At the DFT (r2SCAN) level, Co5Cu2 (R-3m) shows an a-axis length of 2.478 angstrom, a cell length c of 43.26 angstrom, a mass per unit volume of 9.133 g cm⁻³, a mean NN distance of 2.457 angstrom and a shortest interatomic contact of 2.422 angstrom.

At the DFT (PBEsol) level, the (100) face of FeNi3 (P4/nmm) (6.1 Å thick film) shows a work function φ of 4.53 eV.

According to rev-vdW-DF2, a (110) surface slab of Ca5GeZn4 (~10 Å thick, indexed on the ordered crystal's axes, outermost Ca replaced by Mg) has a density of states within about 0.2 eV of the Fermi energy of 0.530 states/eV per atom.

According to hybrid DFT (HSE06), neutral Al_La in Al4InLa2Zn3 (P-4m2) (30-atom simulation cell) has a density of states within about 0.4 eV of the Fermi energy of 0.239 states/eV per atom.

According to HISS, the (110) surface of In2GeTe (I-42d) (4.5 Å film) has a computed smallest valence-to-conduction band gap at the same k-point of 2.014 eV.

According to DFT (PBEsol), Nb_Y in A-type O3Y2 (1 of 18 replaced) has a substitutional energy of 4.88 eV.

According to DFT (r2SCAN), Pt_Au (site 2 of 2) in Au4Ca5In (P4/mmm) (1 of 16 replaced) has an a-axis length of 3.603 angstrom, a cell length c of 18.68 angstrom, a mean dopant–neighbour distance over the 8 closest atoms of 3.065 angstrom and a ΔV_atom/V_atom of -0.633 %.

According to r2SCAN+D3(BJ), Cd substituting for La in orthorhombic LaTiO3 (Pnma) (25% Cd) has a density of states within about 0.4 eV of the Fermi energy of 0.434 states/eV per atom.

At the hybrid DFT (HSE06) level, the (100) surface of TaIr2Cu (I4/mmm) (7.9 Å film) (remark: doubtful: it includes the strain energy of another functional's geometry) shows a surface energy per unit area of 3.03 J m-2.

At the PET-MAD-S 1.6 (machine-learned potential) level, Nb2Rh (I4/mcm) shows a C44 of 58.20 GPa, a ν_VRH of 0.378, a polycrystalline longitudinal elastic wave velocity vl of 5.296 km/s, a vt (polycrystal) of 2.345 km/s and a Debye temperature from elastic constants of 305.3 K.

According to DFT (PBEsol), Hf_Ta in Al6TaV (P4/mmm) (1 of 4 replaced) has a density of states within about 0.4 eV of the Fermi energy of 0.277 states/eV per atom.

According to hybrid DFT (HSE06), Fe2Ir4Pt3 (C2/m) (remark: not the ground state; doubtful) has a heat of formation of -0.15 eV/atom.

At the DFT (PBEsol) level, La3RuSn (P21/m) shows a shortest interatomic contact of 2.682 angstrom.

At the DFT (PBEsol) level, neutral Va_Bi in BiSb2Sc4 (I-42d) (pure-element reservoirs, 28-atom supercell) shows a defect formation energy of 3.13 eV.

At the DFT (PBEsol) level, AlMo2 (P-3m1) shows a C13 of 119.6 GPa, a C33 of 387.0 GPa, a C44 of 74.07 GPa, a ν_VRH of 0.320, a polycrystalline longitudinal elastic wave velocity vl of 6.478 km/s and a vt (polycrystal) of 3.334 km/s.

According to DFT (PBEsol), the (110) surface of La2Fe2P2N (C2/m) (6.9 Å film) has a work function φ of 2.32 eV.

At the DFT (PBEsol) level, antifluorite Li2S (Fm-3m) shows an a-axis length of 5.654 angstrom, a mass per unit volume of 1.688 g cm⁻³, a mean NN distance of 2.448 angstrom and a mean bond length at the S site for 8-fold coordination of 2.448 angstrom. Measurements on it find a = 5.7 Å (fluorite) and a density of 1.66 g/cm³.

At the hybrid DFT (HSE06) level, neutral Va_Mn in MnPd3Pt4 (I4/mmm) (pure-element reservoirs, 32-atom supercell) (remark: doubtful: it includes the strain energy of another functional's geometry) shows a defect formation energy of 3.50 eV.

According to HSEsol, the (100) surface of AmOCl (P4/nmm) (7.9 Å film) (remark: doubtful) has a computed bandgap energy of 2.40 eV.

According to hybrid DFT (HSE06), the (010) face of BaPb4Se5 (Immm) (12.4 Å thick film) has a computed smallest valence-to-conduction band gap at the same k-point of 1.697 eV.

At the hybrid DFT (HSE06) level, the (001) face of AuSbSn4 (C2/c) (11.8 Å thick film) shows a work function φ of 4.19 eV.

At the DFT (LDA) level, a (110) film of Cr4Al (about 9 Å thick ({310} on the underlying cubic axes), with Mn for the outermost Cr) (remark: doubtful) shows a net magnetization of 0.34 Bohr magnetons per atom.

According to r2SCAN+SOC, the (11-20) face of HfNZr (P3m1) (11.3 Å thick film) has a work function φ of 3.09 eV.

At the DFT (r2SCAN) level, N3NbTiZr (I4mm) shows an a-axis length of 3.130 angstrom, a cell length c of 13.35 angstrom, a mass per unit volume of 6.955 g cm⁻³, a mean NN distance of 2.141 angstrom and a shortest interatomic contact of 2.103 angstrom.

According to DFT (PBEsol), the (10-11) face of Fe4Mn2Ni (R-3m) (10.5 Å thick film) (remark: doubtful) has a surface energy per unit area of 3.17 J m-2.

At the DFT (PBEsol) level, a (11-20) surface slab of Al5Co2NiRu2 (~8 Å thick, indexed on the ordered crystal's axes, outermost Al replaced by Si) shows a net magnetization of 0.02 Bohr magnetons per atom.

According to hybrid DFT (HSE06), the (010) surface of Ti6Ir5 (Cmmm) (6.3 Å film) has a computed bandgap energy of 0.00 eV.

According to DFT (PBEsol), NiPtSi2Ta2 (P-4m2) has a density of states within about 0.4 eV of the Fermi energy of 0.875 states/eV per atom.

At the DFT (PBEsol) level, Cd4HgS4Se (Cm) shows a computed bandgap energy of 0.46 eV.

At the r2SCAN+rVV10 level, neutral Va_C (site 1 of 3) in ordered Ta0.6Nb0.4C (Immm) (pure-element reservoirs, 50-atom supercell) (remark: doubtful: it includes the strain energy of another functional's geometry) shows a defect formation energy of 0.68 eV.

According to PET-OMat-S (machine-learned potential), MgNa2Se4Sn (I-4) (remark: doubtful: it relaxed to a cell whose proportions differ from the given one's by over 8%) has a compression modulus of 24 GPa.

At the SOGGA level, the (110) surface of Sc3AuGa2 (P4/mmm) (7.2 Å film) (remark: doubtful) shows a density of states within about 0.2 eV of the Fermi energy of 0.905 states/eV per atom.